DFT results

Within RPBE at r2SCAN's lattice, carbon at the oxygen position in monoclinic HfO<sub>2</sub> (defect charge +4, O site with CN = 3, C1 point symmetry) is found to have an average distance between the defect C atom and 2 neighboring O atoms of 1.323 Å.